When the surface step TiI2* + H* → TiI* + HI* on γ-TiAl(110) terminated by Al is calculated with RPBE//rev-vdW-DF2 (remark: may include the slab's own magnetism; only an estimate, as no saddle converged), the activation barrier from the separately adsorbed reactants is 2.22 eV. We ran optB88-vdW//rev-vdW-DF2 on CCHO_ads on molybdenum (321) (remark: the same calculation in rev-vdW-DF2 missed its lab check) and found that its formation energy (against CH4(g), H2O(g) and H2(g)) is 0.80 eV. We ran transition-state theory on r²SCAN+rVV10 on the reaction SiCl4 → SiCl3* + Cl* (dissociative adsorption) on bare Si(100), with buckled dimers (p(2×2)) (lateral cell size 1.18 nm²) (remark: this method missed its lab check on barriers) and found that its log10 of the rate of crossing the barrier in s⁻¹ (from the gas at 1 Torr, per free site, 100 °C) is 3.3, its log10 of the rate of crossing the barrier in s⁻¹ (from the gas at 1 Torr, per free site, 200 °C) is 3.0, its log10 of the rate of crossing the barrier in s⁻¹ (from the gas at 1 Torr, per free site, 300 °C) is 2.8, its log10 of the rate of crossing the barrier in s⁻¹ (from the gas at 1 Torr, per free site, 400 °C) is 2.6, its log10 of the rate constant of crossing the barrier in s⁻¹ (from the adsorbed state, 100 °C) is 9.0 and its log10 of the rate constant of crossing the barrier in s⁻¹ (from the adsorbed state, 200 °C) is 9.7. When interstitial O near the interface of amorphous HfO2 on amorphous In3GaZn2O8 (1.0 Å into the amorphous HfO2 from interface 1, bonded to 1 In + 2 O at charge +2, bonded to 1 Hf + 1 In + 1 Zn at charge -2, Fermi level at the VBM of amorphous In3GaZn2O8, against O2 molecules) is calculated with HISS (remark: one site in one model; not checked against measurements), the formation energy (charge +2) is -0.70 eV, the formation energy (charge +1) is -0.92 eV, the formation energy (charge 0) is 0.65 eV, the formation energy (charge -1) is 3.22 eV and the formation energy (charge -2) is 4.87 eV.